When H2O adsorbed on the (211) surface of iridium precovered with 1.6 hfac per nm² (1.82 nm² cell, hfac: hexafluoroacetylacetonate) is calculated with rev-vdW-DF2 (remark: this method missed its lab check on clean surfaces; the clean surface's cell may differ in width), the ΔE_ads relative to the clean surface (positive = weaker adsorption) is -0.42 eV.

When Mo((CH3)3CN)2Cl2 adsorbed on Mo(110) precovered with 6.8 Cl per nm² (simulation cell of 1.75 nm² in the surface plane) is calculated with rev-vdW-DF2 (remark: this method missed its lab check on clean surfaces; a ligand has nearly left the adsorbed molecule; an adsorbed state may be short-lived; it may split as it lands), the ΔE_ads relative to the clean surface (positive = weaker adsorption) is 3.56 eV.

When COOH adsorbed on Ru(0001) precovered with 0.6 cymene per nm² (1.59 nm² cell, cymene: p-cymene) is calculated with r2SCAN+rVV10//rev-vdW-DF2 (remark: the same calculation in rev-vdW-DF2 missed its lab check on clean surfaces; the clean surface's cell may differ in width), the ΔE_ads relative to the clean surface (positive = weaker adsorption) is -0.13 eV.